First-principles data

As3 Cl1 I2 Sn6 (space group C2/m, no. 12), P = 1.5 GPa; PBEsol; near-Fermi-level density of states (DOS, window half-width ≈ 0.4 eV) 0.160 states/eV per atom
Ca1 Mn1 O4 Sn1 (space group Imma, no. 74); LDA (remark: doubtful); near-Fermi-level density of states (DOS, window half-width ≈ 0.4 eV) 0.149 states/eV per atom; near-EF spin polarization 56.00 %
Ba2LaFe3O9 (space group P-3m1); revPBE; near-Fermi-level density of states (DOS, window half-width ≈ 0.4 eV) 0.292 states/eV per atom; near-EF spin polarization -39.14 %; maximum site-projected spin moment 2.853 μ_B
O8 Ta3 V1 (space group P2/m, no. 10), -1% (001) biaxial strain; PBE; near-Fermi-level density of states (DOS, window half-width ≈ 0.4 eV) 0.415 states/eV per atom; near-EF spin polarization 34.84 %; maximum site-projected spin moment 1.984 μ_B; mean biaxial stress (tension positive) -2.380 GPa
RuMo3N4 (space group P63mc), at 5 GPa; WC; near-Fermi-level density of states (DOS, window half-width ≈ 0.4 eV) 0.362 states/eV per atom
Mo1 N2 V1 (space group P3m1, no. 156), P3m1-ordered, unlike-pair fraction 12%; PBE; near-Fermi-level density of states (DOS, window half-width ≈ 0.4 eV) 0.400 states/eV per atom
Ir1 O8 Ru2 V1 (space group Cmm2, no. 35); LDA; near-Fermi-level density of states (DOS, window half-width ≈ 0.4 eV) 0.507 states/eV per atom
Ag2 In1 (space group Pmm2, no. 25), +1.2% (100) biaxial strain; PBE+D3; near-Fermi-level density of states (DOS, window half-width ≈ 0.4 eV) 0.281 states/eV per atom; mean biaxial stress (tension positive) 1.305 GPa
Mo1 Se3 Te5 W3 (space group Pm, no. 6), +0.8% strain applied along the [010] axis; PBE+D3(BJ); near-Fermi-level density of states (DOS, window half-width ≈ 0.4 eV) 0.295 states/eV per atom; strain energy 0.498 meV atom⁻¹; applied uniaxial stress (σ > 0 for tension) 0.852 GPa
Pd2Si (space group Pnnm), at 15 GPa; PBEsol; near-Fermi-level density of states (DOS, window half-width ≈ 0.4 eV) 0.315 states/eV per atom
Mo3 S7 Se1 V1 (space group Cm, no. 8); optB88-vdW (remark: doubtful); near-Fermi-level density of states (DOS, window half-width ≈ 0.4 eV) 0.260 states/eV per atom
Pt5SSe6Te3 (space group P3m1), -0.5% biaxial strain in the (0001) plane; optB88-vdW; near-Fermi-level density of states (DOS, window half-width ≈ 0.4 eV) 0.345 states/eV per atom
HgBi2 (space group Fmmm); LDA; near-Fermi-level density of states (DOS, window half-width ≈ 0.4 eV) 0.413 states/eV per atom
Co1 Si1 Ti1 (space group Pnma, no. 62), -1.5% strain applied along the [010] axis; PBE (remark: doubtful: the average over energy may be far from the value at the Fermi level itself, and can even change the other way); near-Fermi-level density of states (DOS, window half-width ≈ 0.4 eV) 0.790 states/eV per atom
Co6 Fe5 Ni1 Pt2 (space group P4mm, no. 99), +1.5% strain applied along the [110] axis; PBEsol; near-Fermi-level density of states (DOS, window half-width ≈ 0.4 eV) 0.878 states/eV per atom; near-EF spin polarization -50.52 %; maximum site-projected spin moment 2.728 μ_B; strain energy 1.706 meV atom⁻¹; applied uniaxial stress (σ > 0 for tension) 3.424 GPa
C4 Si3 V1 (space group P3m1, no. 156); PBE; near-Fermi-level density of states (DOS, window half-width ≈ 0.4 eV) 0.187 states/eV per atom
In6 N5 P1 (space group P3m1, no. 156); SCAN; near-Fermi-level density of states (DOS, window half-width ≈ 0.4 eV) 0.060 states/eV per atom
Co4NiSi10 (space group C2/m), -2.4% uniaxial strain along [010]; PBE; near-Fermi-level density of states (DOS, window half-width ≈ 0.4 eV) 0.289 states/eV per atom; strain energy 4.381 meV atom⁻¹; applied uniaxial stress (σ > 0 for tension) -4.351 GPa
C1 Ge1 Si2 (space group P3m1, no. 156); GFN1-xTB (tight binding); near-Fermi-level density of states (DOS, window half-width ≈ 0.4 eV) 0.076 states/eV per atom
ordered ReTe₁.₇₅S₀.₂₅ (space group Cm, no. 8); PBE; near-Fermi-level density of states (DOS, window half-width ≈ 0.4 eV) 0.338 states/eV per atom
Ti3TaNb2C6 (space group P2/m), +4.5% shear strain between [100] and [001]; r²SCAN; near-Fermi-level density of states (DOS, window half-width ≈ 0.4 eV) 0.285 states/eV per atom; strain energy 15.00 meV atom⁻¹; shear stress τ 9.883 GPa
Mo1 S2 Se2 Ta1 (space group P3m1, no. 156), -1.5% (0001) biaxial strain; PBE+D3(BJ); near-Fermi-level density of states (DOS, window half-width ≈ 0.4 eV) 0.363 states/eV per atom; strain energy 7.078 meV atom⁻¹; mean biaxial stress (tension positive) -3.742 GPa
Mo3 S8 Ta1 (space group Imm2, no. 44), -0.75% (010) biaxial strain; GFN1-xTB (tight binding) (remark: doubtful: it relaxed to a cell whose proportions differ from the given one's by over 8%); near-Fermi-level density of states (DOS, window half-width ≈ 0.4 eV) 0.333 states/eV per atom; strain energy 1.087 meV atom⁻¹; mean biaxial stress (tension positive) -1.479 GPa
Al3 C4 Ta2 (space group P6₃/mmc, no. 194); PW91; near-Fermi-level density of states (DOS, window half-width ≈ 0.4 eV) 0.137 states/eV per atom